DFT results

At the r2SCAN level, B1 Pt2 Rh1 in Pmmn, orthorhombic shows a mean Rh Bader volume of 14.2 Å³, a mean Pt Bader volume of 16.2 Å³ and a mean B Bader volume of 5.6 Å³.
According to r2SCAN+rVV10, K3 Nb1 S2 Te2 in Fmm2, orthorhombic has an electron density-of-states effective mass of 1.3 m_e, a N_c at 300 K of 3.8e+19 cm^-3, a spacing of the two lowest CBs of 0.15 eV, a hole eff. mass of 0.88 m_e, a m_h* (DOS) of 1.2 m_e and a hole effective density of states (Nv) at 300 K of 3.5e+19 cm^-3.
According to r2SCAN, IrCuZn in P3m1 has a mean Ir Bader volume of 16.3 Å³, a mean Cu Bader volume of 11.8 Å³ and a mean Zn Bader volume of 11.5 Å³.
At the r2SCAN+U level, LiCo8O16 in P1 shows a magnetic moment per atom of 0.04 μ_B/atom.
At the r2SCAN shifted to the HSE06 gap+SOC level, Bi2 Cl8 K1 Na1 in P2/m, monoclinic shows a static refractive index n(0) of 1.95, a clamped-ion dielectric permittivity ε(∞) of 3.82, an index of refraction n for 589 nm light of 2.05, a Δn (long-wavelength limit) of 0.133, a refractive-index anisotropy at 589 nm of 0.175 and an Abbe number (ν_d) of 11.
According to r2SCAN, Fe3 Hf2 Ta1 in P4/mmm, tetragonal has a density of states at the Fermi level with spin-orbit coupling of 0.50 per eV per atom and an E_coh (SOC) of 5.68 eV atom⁻¹.
At the r2SCAN level, Cs1 F6 Hg1 Zn1 in Imma, orthorhombic shows a mean Bader effective charge Q_B of Cs of 0.95 e, a mean Bader effective charge Q_B of Hg of 1.52 e, a mean Bader effective charge Q_B of Zn of 1.62 e and a mean Bader effective charge Q_B of F of -0.68 e.
According to r2SCAN+rVV10, Cs3 La3 Te8 U1 in R-3m, rhombohedral has a cesium 5p occupation number per atom of 6.0, an occupied Cs 5p band center relative to the valence band maximum of -8.64 eV, a lanthanum 5d occupation number per atom of 1.8, a lanthanum 4f occupation number per atom of 0.2, an occupied La 4f band center relative to the valence band maximum of -1.09 eV and a uranium 6d occupation number per atom of 2.4.